First-principles data

We ran AM05 on KLaC2O6 (Cm) (+1.5% biaxial strain in the (001) plane) and found that its volume is 13.8 Å3/atom.